## monoclinic FeGaPo2 [P2/c]
r2SCAN meta-GGA results
mass density: 7.17 g cm⁻³
E_coh: 3.03 eV/atom

## Cu3O2F2 [P21/c]
r²SCAN+U+rVV10 results
mass density: 6.06 g cm⁻³
E_compound − E_competing phases: 82 meV/atom

## tetragonal LaMoN3 [P4mm]
r2SCAN meta-GGA results
mass density: 6.72 g cm⁻³
E_compound − E_competing phases: 20 meV/atom
E_coh: 5.87 eV/atom
density of states at the Fermi energy: 0.10 per eV per atom

## orthorhombic MnB4 [Pnnm]
r2SCAN meta-GGA results
mass density: 4.53 g cm⁻³
E_compound − E_competing phases: -34 meV/atom
E_coh: 5.83 eV/atom
density of states at the Fermi energy: 0.05 per eV per atom
measured: MnB4 (C2/m): density 4.45 g/cm³ (X-ray density)

## trigonal LaAu3C3 [P3m1]
r2SCAN meta-GGA results
mass density: 10.32 g cm⁻³
E_compound − E_competing phases: 45 meV/atom
E_coh: 5.69 eV/atom
density of states at the Fermi energy: 0.23 per eV per atom

## tetragonal Co5Ti7N6 [P4/mmm]
r2SCAN meta-GGA results
mass density: 6.35 g cm⁻³
E_compound − E_competing phases: 68 meV/atom
E_coh: 6.01 eV/atom
density of states at the Fermi energy: 0.30 per eV per atom

## tetragonal BaTi2Sb2 [I4/mmm]
r2SCAN meta-GGA results
mass density: 5.61 g cm⁻³
E_compound − E_competing phases: 52 meV/atom
E_coh: 4.09 eV/atom
density of states at the Fermi energy: 0.43 per eV per atom

## orthorhombic GaTiN2 [Pnma]
r2SCAN meta-GGA results
mass density: 5.40 g cm⁻³
E_compound − E_competing phases: 393 meV/atom
E_coh: 5.18 eV/atom
density of states at the Fermi energy: 0.45 per eV per atom

## orthorhombic RhOF [Pnma]
r2SCAN meta-GGA results
mass density: 6.30 g cm⁻³
E_compound − E_competing phases: 83 meV/atom
E_coh: 4.27 eV/atom

## tetragonal Cu2MgSiSe4 [I-4]
r2SCAN meta-GGA results
mass density: 4.68 g cm⁻³
E_compound − E_competing phases: 24 meV/atom
E_coh: 3.67 eV/atom
measured: Cu2MgSiSe4 (phase not stated): density 4.676 g/cm³ (single crystal, orthorhombic, calculated from X-ray cell)

## orthorhombic Ca5CAs2 [Pmc21]
r²SCAN+rVV10 results
mass density: 3.01 g cm⁻³
E_compound − E_competing phases: 85 meV/atom
E_coh: 3.97 eV/atom

## orthorhombic YMo2N3 [Immm]
r2SCAN meta-GGA results
mass density: 7.78 g cm⁻³
E_compound − E_competing phases: 140 meV/atom
E_coh: 5.87 eV/atom
density of states at the Fermi energy: 0.34 per eV per atom

## rhombohedral K3SbSe4 [R3c]
r²SCAN+rVV10 results
mass density: 3.67 g cm⁻³
E_compound − E_competing phases: -30 meV/atom
E_coh: 3.07 eV/atom

## triclinic BaZrNbSe5 [P-1]
r2SCAN meta-GGA results
mass density: 5.08 g cm⁻³
E_compound − E_competing phases: 35 meV/atom
density of states at the Fermi energy: 0.11 per eV per atom

## monoclinic SrCaMoO5 [C2]
r2SCAN meta-GGA results
mass density: 4.84 g cm⁻³
E_compound − E_competing phases: 68 meV/atom
E_coh: 5.78 eV/atom

## monoclinic AuTaO4 [C2/c]
r2SCAN meta-GGA results
mass density: 7.27 g cm⁻³
E_compound − E_competing phases: 200 meV/atom
E_coh: 5.45 eV/atom